Computed values

According to r²SCAN, Y4C7 (space group P2_1/c, monoclinic) has a plasmonic figure of merit −ε′/ε″ at 633 nm of 0.00, a spectral reflectance at 633 nm of 37 %, a daylight transmittance at a film thickness of 10 nm of 37 %, a polarization contrast in reflectance at 633 nm of 15 points and an a* minus b* in the CIE L*a*b* colour space of -4.

According to r²SCAN, AlRe (space group P4/nmm, tetragonal) has a plasmonic figure of merit −ε′/ε″ at 633 nm of 0.00, a spectral reflectance at 633 nm of 47 %, a daylight transmittance at a film thickness of 10 nm of 22 %, a polarization contrast in reflectance at 633 nm of 6 points, an intermediate principal plasma energy normalized to the largest of 1 and an imaginary part of the interband dielectric function averaged over 800–2500 nm of 13.0.

At the r²SCAN level, FeSi-type rhenium monosilicide shows a plasmonic figure of merit −ε′/ε″ at 633 nm of 0.00, a spectral reflectance at 633 nm of 39 %, a daylight transmittance at a film thickness of 10 nm of 27 %, a polarization contrast in reflectance at 633 nm of 0 points, an intermediate principal plasma energy normalized to the largest of 1 and an imaginary part of the interband dielectric function averaged over 800–2500 nm of 32.2.

According to r²SCAN+rVV10, pilsenite (Bi4Te3) (space group R-3m, rhombohedral) has a plasmonic figure of merit −ε′/ε″ at 633 nm of 0.00 and a spectral reflectance at 633 nm of 69 %.

At the r²SCAN+rVV10 level, In2BaSb2 (space group P6_3/mmc, hexagonal) shows a plasmonic figure of merit −ε′/ε″ at 633 nm of 0.00, a spectral reflectance at 633 nm of 45 %, a daylight transmittance at a film thickness of 10 nm of 24 % and a polarization contrast in reflectance at 633 nm of 6 points.

According to r²SCAN, Sn2Ru2Ba (space group Fddd, orthorhombic) has a plasmonic figure of merit −ε′/ε″ at 633 nm of 0.00, a spectral reflectance at 633 nm of 51 %, a daylight transmittance at a film thickness of 10 nm of 31 %, a polarization contrast in reflectance at 633 nm of 12 points, an imaginary part of the interband dielectric function averaged over 800–2500 nm of 27.5 and an average C_abs/V of a small sphere in water (λ = 700–1350 nm) of 5.8 μm² per μm³.

According to r²SCAN+rVV10, MgRh6P4 (space group P-6m2) has a plasmonic figure of merit −ε′/ε″ at 633 nm of 0.00 and a spectral reflectance at 633 nm of 49 %.

At the r²SCAN level, HgBaGe (space group P6_3/mmc, hexagonal) shows a plasmonic figure of merit −ε′/ε″ at 633 nm of 0.25, a spectral reflectance at 633 nm of 54 % and a daylight transmittance at a film thickness of 10 nm of 37 %.

At the r²SCAN level, AuCaSb (space group P6_3/mmc, hexagonal) (wavelength: 633, thickness: 10) shows a plasmonic figure of merit −ε′/ε″ at 633 nm of 0.00, a CIE L* of 77 and a hyperbolic window width ΔE of 0.00 eV.

According to r²SCAN, tin telluride (space group Pnma, orthorhombic) has a plasmonic figure of merit −ε′/ε″ at 633 nm of 0.00, a spectral reflectance at 633 nm of 65 % and a daylight transmittance at a film thickness of 10 nm of 9 %.

At the r²SCAN level, Pd2CaGe2 (space group I4/mmm, tetragonal) shows a plasmonic figure of merit −ε′/ε″ at 633 nm of 0.53, a spectral reflectance at 633 nm of 57 %, a daylight transmittance at a film thickness of 10 nm of 47 %, a polarization contrast in reflectance at 633 nm of 25 points and an intermediate principal plasma energy normalized to the largest of 0.91.

At the r²SCAN+rVV10 level, HfSc2Se4 (space group C2/m, monoclinic) shows a plasmonic figure of merit −ε′/ε″ at 633 nm of 0.00, a spectral reflectance at 633 nm of 22 %, a daylight transmittance at a film thickness of 200 nm of 4 % and a polarization contrast in reflectance at 633 nm of 8 points.

At the r²SCAN level, MoNbS3 (space group P2_1/m, monoclinic) shows a plasmonic figure of merit −ε′/ε″ at 633 nm of 0.00, a spectral reflectance at 633 nm of 38 %, a daylight transmittance at a film thickness of 10 nm of 38 %, a polarization contrast in reflectance at 633 nm of 7 points, an intermediate principal plasma energy normalized to the largest of 0.41 and an imaginary part of the interband dielectric function averaged over 800–2500 nm of 13.9.

According to r²SCAN, CaMgSn (space group Pnma) has a plasmonic figure of merit −ε′/ε″ at 633 nm of 0.00, a spectral reflectance at 633 nm of 54 %, a daylight transmittance at a film thickness of 10 nm of 12 % and a polarization contrast in reflectance at 633 nm of 5 points.